DFT results

Q: What does HSE06+SOC give for holes in tetragonal Ba<sub>4</sub>RbSb<sub>3</sub>O [I4/mcm]?
A: The Seebeck coefficient at 600 K and a carrier concentration of 1e+18 cm⁻³ is 673 μV K⁻¹, the Seebeck coefficient at 600 K and a carrier concentration of 1e+19 cm⁻³ is 475 μV K⁻¹, the Seebeck coefficient at 600 K and a carrier concentration of 1e+20 cm⁻³ is 281 μV K⁻¹ and the Seebeck coefficient at 600 K and a carrier concentration of 1e+21 cm⁻³ is 100 μV K⁻¹.

Q: What does r2SCAN+rVV10 give for hexagonal boron trichloride [P6<sub>3</sub>/m]?
A: The mean vibrational wavenumber of the B sublattice is 683 1/cm and the mean vibrational wavenumber of the Cl sublattice is 182 1/cm.

Q: What does r2SCAN meta-GGA give for cubic ordered Cd<sub>0.75</sub>Zn<sub>0.25</sub>Se [P-43m]?
A: The electron-phonon contribution to the band gap temperature coefficient at 300 K (fixed lattice) is -0.29 meV/K, the electron-phonon zero-point renormalization of the band gap (fixed lattice) is -53 meV and the phonon-induced band gap shift at 300 K (fixed lattice, including zero-point motion) is -119 meV.

Task: estimate the HSE06+SOC result for monoclinic PdTa<sub>2</sub>Se<sub>2</sub>S<sub>4</sub> [C2/m].
Answer: ratio of electrical conductivity to relaxation time along the highest-conductivity axis at 300 K without doping 93 ×10¹⁸ per Ω m s, ratio of electrical conductivity to relaxation time along the highest-conductivity axis at 600 K without doping 110 ×10¹⁸ per Ω m s, ratio of electrical conductivity to relaxation time along the highest-conductivity axis at 900 K without doping 120 ×10¹⁸ per Ω m s, second-largest principal value of intrinsic σ/τ at 300 K 12 ×10¹⁸ per Ω m s, second-largest principal value of intrinsic σ/τ at 600 K 13 ×10¹⁸ per Ω m s and second-largest principal value of intrinsic σ/τ at 900 K 15 ×10¹⁸ per Ω m s

Q: What does r2SCAN meta-GGA give for Cu2MgSn3S8 [R-3m]?
A: The rms thermal displacement of S atoms parallel to c at 298 K is 0.088 angstrom and the rms displacement of S perpendicular to c at 298 K is 0.085 angstrom.

Task: estimate the HSE06 hybrid DFT result for Ba2CrO3F [P4/nmm].
Answer: electronic contribution to the dielectric constant 3.73, real part of the refractive index 1.93, linear birefringence 0.089, optical reflectivity at photon energies below E<sub>g</sub> 0.101 and high-frequency polarizability α<sub>∞</sub> 12.4 Å³ per formula unit

Task: estimate the r2SCAN meta-GGA result for α-gallium phosphate.
Answer: pressure coefficient dω/dp of the highest optical phonon 1.7 cm-1/GPa, Grueneisen coefficient of the highest-lying vibrational mode 0.06, lowest Grüneisen parameter among modes from 50 cm-1 upward -0.3 and incompressibility 41 GPa

Task: estimate the r2SCAN+rVV10 result for triclinic C<sub>10</sub>H<sub>12</sub>CdN<sub>4</sub>O<sub>4</sub> [P-1].
Answer: avg. on-site spring constant k of Cd 135 N/m, avg. on-site spring constant k of C 826 N/m, avg. on-site spring constant k of O 403 N/m, avg. on-site spring constant k of N 746 N/m and avg. on-site spring constant k of H 225 N/m